Crystal	Space group	Functional	σ_abs at the first S K-edge XAS peak (BSE) [Mb]
(SF3)(BF4)	P2_1/m	the Bethe-Salpeter equation for an X-ray absorption spectrum (on r²SCAN's bands)	1.44